When Mg2Nb2O7 (space group P1, #1) (spin-paired calculation) is calculated with r2SCANh, the formation energy is -3.0 eV per atom. When Li2PtAl2 (space group P-3m1, #164) is calculated with r2SCAN meta-GGA, the maximum local moment m_max is 0.12 μB, the saturation magnetisation μ_0M_s is 0.00 T and the absolute value of the spin polarization at E_F is 0.00 %. When Ca4SmAsS4 (space group I4/m, #87) is calculated with r2SCAN meta-GGA, the formation energy is -2.3 eV per atom. We ran HSE06 hybrid DFT on Cu2BeGeS4 (space group I-42m, #121) and found that its theoretical bandgap is 1.6 eV. We ran HSE06 hybrid DFT on Sr2FeTiO6 (space group I4/m, #87) and found that its theoretical bandgap is 1.2 eV. We ran HSE06 hybrid DFT on RbTlAt4 (space group I4mm, #107) and found that its theoretical bandgap is 1.8 eV. When the (0001) surface of Ti13Ta4O4N15 (space group P-3m1) is calculated with r2SCAN meta-GGA, the surface formation energy is 0.0 J m⁻². When CaSnSe2 (space group Cmcm, #63) is calculated with HSE06 hybrid DFT, the theoretical bandgap is 0.6 eV.